DFT results

Compound  Symmetry  Method  Remark  Result
HgCdTeSe  R3m  r2SCAN + SOC  The undoped crystal's own electrons and holes change the coefficient by 10 μV/K or more up to 10¹⁹ per cm³ at 300 K, up to 10¹⁹ at 600 K and up to 10²⁰ at 900 K, and the second set's often at heavier doping and lower temperature too. Those values, of which some even have their sign reversed, hang on the overlap, and on giving electrons and holes the same relaxation time. r2SCAN can close a real gap. HSE06 gives these bands a gap of 0.10 eV  undoped Seebeck coefficient with scattering by density of states (300 K) -85 μV/K; undoped Seebeck coefficient with scattering by density of states (600 K) -78 μV/K; undoped Seebeck coefficient with scattering by density of states (900 K) -70 μV/K
Y2S3  Pnma  r2SCAN + SOC  The undoped crystal's own electrons and holes change the coefficient by 10 μV/K or more up to 10¹⁸ per cm³ at 900 K, and the second set's often at heavier doping and lower temperature too. Those values hang on the gap, and on giving electrons and holes the same relaxation time. r2SCAN usually makes a gap too narrow. HSE06 gives these bands a gap of 1.44 eV  undoped Seebeck coefficient with scattering by density of states (600 K) -683 μV/K; undoped Seebeck coefficient with scattering by density of states (900 K) -526 μV/K
cubic perovskite RbPbCl3  Pm-3m  HSE06 + SOC  -  undoped Seebeck coefficient with scattering by density of states (900 K) 178 μV/K
Ag2BeSnSe4  I-42m  r2SCAN + SOC  The undoped crystal's own electrons and holes change the coefficient by 10 μV/K or more up to 10¹⁸ per cm³ at 300 K, up to 10¹⁹ at 600 K and up to 10²⁰ at 900 K, and the second set's often at heavier doping and lower temperature too. Those values, of which some even have their sign reversed, hang on the gap, and on giving electrons and holes the same relaxation time. r2SCAN usually makes a gap too narrow. HSE06 gives these bands a gap of 0.64 eV  undoped Seebeck coefficient with scattering by density of states (300 K) -245 μV/K; undoped Seebeck coefficient with scattering by density of states (600 K) -118 μV/K; undoped Seebeck coefficient with scattering by density of states (900 K) -78 μV/K
MgCd4O5  I-4  HSE06 + SOC  -  undoped Seebeck coefficient with scattering by density of states (900 K) -863 μV/K
Zn2TeSe  P-4m2  r2SCAN + SOC  -  undoped Seebeck coefficient with scattering by density of states (900 K) -723 μV/K
WMoSe4  P-6m2  r2SCAN + SOC  The undoped crystal's own electrons and holes change the coefficient by 10 μV/K or more up to 10¹⁸ per cm³ at 900 K, and the second set's often at heavier doping and lower temperature too. Those values hang on the gap, and on giving electrons and holes the same relaxation time. r2SCAN usually makes a gap too narrow. HSE06 gives these bands a gap of 1.27 eV  undoped Seebeck coefficient with scattering by density of states (600 K) 376 μV/K; undoped Seebeck coefficient with scattering by density of states (900 K) 323 μV/K
SiP2Se6  R3  r2SCAN + SOC  The undoped crystal's own electrons and holes change the coefficient by 10 μV/K or more up to 10¹⁸ per cm³ at 900 K, and the second set's often at heavier doping and lower temperature too. Those values hang on the gap, and on giving electrons and holes the same relaxation time. r2SCAN usually makes a gap too narrow. HSE06 gives these bands a gap of 1.72 eV  undoped Seebeck coefficient with scattering by density of states (900 K) -664 μV/K